Compound, System, Method, Remark, Result
transition state of the gas-phase protolysis Ru(CH3)Cp(CO)2 + CH3CH2OH → Ru(CH3CH2O)Cp(CO)2 + CH4, singlet-state reaction, ωB97X-D3(BJ), -, incipient H–C bond distance 1.30 angstrom; Mayer bond order between the bond-forming H and C atoms 0.56
transition state of the gas-phase reaction Ru(C2H5)Cp(CO)2 + SiF(OH)(OSiH3)2 → Ru(OSiF(OSiH3)2)Cp(CO)2 + C2H6, "singlet path, step 1 of 2; second reactant: a molecular model of a silanol beside a fluoride; surface modeled: silica", ωB97X-D3(BJ), -, H-C internuclear distance for the bond formed in going from reactants to products 1.28 angstrom; Mayer bond order of the H–C bond formed in the reaction 0.47
product complex of the gas-phase protolysis MnCp2 + CH3OH → Mn(CH3O)Cp + CpH, sextet, ωB97X-D3(BJ), -, H-C internuclear distance for the bond formed in going from reactants to products 1.11 angstrom; Mayer bond order of the H–C bond formed in the reaction 0.89
the product complex of the gas-phase protolysis Ru(dmpd)2 + N2H4 → Ru(NH2NH)(dmpd) + Hdmpd, "singlet; Hdmpd: 2,4-dimethyl-1,3-pentadiene, dmpd: 2,4-dimethylpentadienyl", ωB97X-D3(BJ), -, H-C internuclear distance for the bond formed in going from reactants to products 1.10 angstrom; Mayer bond order of the H–C bond formed in the reaction 0.94
the gas-phase silylation NbCp(CO)4 + SiH4 → Nb(SiH3)(CO)4 + CpH, -, ωB97X-D3(BJ), -, newly formed H–C bond distance in product 2 1.11 angstrom; second-product Mayer bond order for the newly created H–C bond 0.92
transition state for the gas-phase protolysis reaction BCl(CH₃)₂ + HCl → BCl₂CH₃ + CH₄, singlet-state reaction, ωB97X-D3(BJ), -, incipient H–C bond distance 1.41 angstrom; Mayer bond order between the bond-forming H and C atoms 0.32
transition state of the gas-phase protolysis NiCp(NO) + HI → NiI(NO) + CpH, singlet-state reaction, ωB97X-D3(BJ), spin-contaminated, incipient H–C bond distance 1.65 angstrom; Mayer bond order between the bond-forming H and C atoms 0.24